Simulation summary

At the DFT (PBEsol) level, tetragonal Ra2SeF2 in I4/mmm, No. 139 shows a conduction-band effective mass of 0.24 mₑ.